orthorhombic MnVO4 [Pmn21], shear strain of +4.5% between the [100] and [001] directions | PET-OMat-S (machine-learned potential) | E_strained − E_unstrained: 4.040 meV atom⁻¹ | σ_shear: 2.584 GPa
orthorhombic PbZnSSe [Pmm2] | r2SCAN | volume per atom: 28 Å³ per atom